* Mg4IrRh3(10-10) in R-3m, 5.0 Å film: HSE06 density of states within about 0.2 eV of the Fermi energy 0.466 states/eV per atom
* Ti5Co3Al2 in P4/mmm: BEEF-vdW density of states within about 0.2 eV of the Fermi energy 1.040 states/eV per atom, spin polarisation near the Fermi level 19.31 %, largest atomic spin magnetic moment 1.003 μB
* Hf5Zn in Cmmm, (010) surface, 6.5 Å film: EV93 density of states within about 0.2 eV of the Fermi energy 1.894 states/eV per atom
* Nb4W5(100) in I4/mmm, 14.4 Å film: r²SCAN density of states within about 0.2 eV of the Fermi energy 0.738 states/eV per atom